Computed values

formula, symmetry, theory, result
hexagonal GaTi6Si, P-6m2, MS2, density of states within about 0.2 eV of the Fermi level 0.671 states/eV per atom
tetragonal ScBaSiF, P4/nmm, vdW-DF3-opt2, elastic constant C33 49.74 GPa; elastic constant C44 23.97 GPa; Poisson's ratio (Hill average) 0.272; longitudinal speed of sound in a polycrystal 4.457 km/s; transverse speed of sound in a polycrystal 2.496 km/s; elastic Debye temperature 284.2 K